DFT results

Compound	Symmetry	System	Functional	Negative of the reaction energy for H<sub>2</sub>O uptake [eV per molecule]	First-step gravimetric H<sub>2</sub>O capacity [%]
alpha-Al<sub>2</sub>O<sub>3</sub>	R-3c	species: H2O	r2SCAN	0.95	17.7
Mn<sub>4</sub>O<sub>24</sub>P<sub>6</sub>Sr	R-3	species: H2O	r2SCAN+U	0.95	4.1